Simulation summary

formula; symmetry; functional; result
Y8FeIn3; P63mc; r²SCAN; "electrons per atom (filled shells, In 5p) 2.6; band centre from the Fermi level (filled shells, In 5p) -1.63 eV"
Rb3NaCr2O8; P-3m1; r2SCAN shifted to the HSE06 gap; "refractive index at 589 nm (across c) 1.88; refractive index at 589 nm (along c) 1.91"
CaGe2VO7; C2; r2SCAN+U; "energy above hull 63 meV/atom; density 4.33 g/cm³"
Ag2Au8Zn; C2/m; r²SCAN; "wavelength (dip in reflectance) 420 nm; reflectance (dip in reflectance) 39 %"
CsRhTe2; No. 166; r2SCAN+rVV10 shifted to the HSE06 gap; "refractive index at 589 nm (across c) 4.18; refractive index at 589 nm (along c) 3.35"
Eu2TeF2; No. 139; r²SCAN; magnetisation 1.47 T
C14H13NO6Zn; P-1; r2SCAN+rVV10; "electrons per atom (filled shells, N 2p) 3.7; band centre from the valence band top (filled shells, N 2p) -4.37 eV; electrons per atom (filled shells, H 1s) 0.6; band centre from the valence band top (filled shells, H 1s) -5.40 eV; electrons per atom (filled shells, Zn 3d) 10; band centre from the valence band top (filled shells, Zn 3d) -4.14 eV"
spinel CoRh2S4; -; r²SCAN; "energy above hull 0.0 meV/atom; cohesive energy 4.53 eV/atom; density 5.51 g/cm³"